GeSb2Te4, sheet by r2SCAN (remark: doubtful) -> ionization energy 4.67 eV
ordered InTe0.25S0.75, sheet by HSEsol (remark: doubtful) -> ionization energy 6.13 eV
InSe, sheet, under an in-plane biaxial strain of +1% by HSE06 (remark: doubtful: the step to a band edge, which was taken from another method's bands, may not hold here) -> ionization energy 6.35 eV
ordered In0.5Ga0.5Se, sheet by WC (remark: doubtful) -> ionization energy 5.95 eV
SnBiSbSe4, sheet by PBE (remark: doubtful) -> ionization energy 5.52 eV
Bi5SbTe9, sheet, under an in-plane biaxial strain of -1% by HSEsol -> ionization energy 5.55 eV
ZrSn2S3Se3, sheet, in the unit cell of TiSn2S3Se3 by r2SCAN (remark: doubtful) -> ionization energy 6.29 eV
La2GeBr2, sheet, under an in-plane biaxial strain of +1.6% by r2SCAN -> ionization energy 4.91 eV
Bi2S3, sheet, +1% biaxial strain in its plane by HSE06 -> ionization energy 6.44 eV
Sn3PbS2Se2, sheet, under an in-plane biaxial strain of +3% by PBE (remark: doubtful) -> ionization energy 4.62 eV
ZrSSe, sheet, in the unit cell of SnSSe by PBEsol -> ionization energy 5.92 eV
SnS2, sheet by PBE+D3(BJ) -> ionization energy 6.74 eV
GeS, sheet by PBEsol -> ionization energy 4.54 eV
SnSe, sheet, +3% biaxial strain in its plane by HSE06 -> ionization energy 4.81 eV
Mn2AsPS6, sheet, +3% biaxial strain in its plane by SCAN (remark: doubtful) -> ionization energy 5.95 eV
Pt2ZrTiS8, sheet by rVV10 -> ionization energy 6.14 eV
BiSbSeTe2, sheet, +0.8% uniaxial strain in its plane, at right angles to a shortest lattice vector by PBEsol (remark: doubtful: the k-points may have missed a band edge, or a crossing of bands) -> ionization energy 5.34 eV
SnSb2Te4, sheet by LDA -> ionization energy 5.06 eV
ordered TiS1.5Se0.5, sheet, uniaxially strained by -2% along a shortest lattice vector by LDA -> ionization energy 6.11 eV
GeSSe, sheet by PW91 (remark: doubtful) -> ionization energy 5.71 eV
Sn3MgO4, sheet, under an in-plane biaxial strain of +0.75% by TPSS (remark: doubtful) -> ionization energy 4.68 eV
PbZnSe2, sheet, +3% biaxial strain in its plane by PBE (remark: doubtful) -> ionization energy 6.06 eV
GeBiSbTe4, sheet, under an in-plane biaxial strain of +1% by PBE (remark: doubtful) -> ionization energy 4.71 eV
InGaSSe, sheet by BLYP (remark: doubtful) -> ionization energy 5.79 eV
MoS2, sheet by LDA -> ionization energy 6.15 eV
ordered Sb2Se1.5Te1.5, sheet, uniaxially strained by +1.5% along a shortest lattice vector by LAK -> ionization energy 5.25 eV
VOCl, sheet by r2SCAN+rVV10 -> ionization energy 5.78 eV
Bi2Te3, sheet, uniaxially strained by +3% along a shortest lattice vector by PBEsol -> ionization energy 5.46 eV
HfMoS4, sheet by r2SCAN -> ionization energy 6.32 eV
GeO, sheet by PBE -> ionization energy 5.60 eV
GaTe, sheet by HSE06@PBE -> ionization energy 5.65 eV
ZnSnBr6, sheet by PBE -> ionization energy 7.18 eV